Calculated properties

When an isolated pair of neutral In and Tl atoms (lowest electronic state found, positive if the Tl end is positive) is calculated with scalar-relativistic r²SCAN, the dipole moment function μ(R) at R = 2.6 Å is 0.20 D.

When gaseous Si(CH2Ph)F3 is calculated with PBE0-D3(BJ), the molecular dipole moment is 2.32 D, the HOMO level is -7.24 eV, the theoretical HOMO-LUMO separation is 6.70 eV, the zero-point correction is 337.9 kJ mol⁻¹, the S° at T = 298 K is 419 J/(mol K) and the harmonic frequency of the mode with the highest IR intensity is 971 1/cm.